Computed values

MgZnSi2O6 (C2/c), at 300 K | r2SCAN meta-GGA | a-axis lattice thermal conductivity 5.3 W m⁻¹ K⁻¹ | lattice thermal conductivity along the b axis 5.5 W m⁻¹ K⁻¹ | lattice thermal conductivity along [001] 9.4 W m⁻¹ K⁻¹
KCu2H3Se2O10 (C2/m, no. 12) | r2SCAN meta-GGA (remark: has imaginary modes) | maximum imaginary frequency in the phonon spectrum (given as negative) -814 1/cm | maximum phonon wavenumber 3578 1/cm | highest LO phonon frequency at Γ 3578 1/cm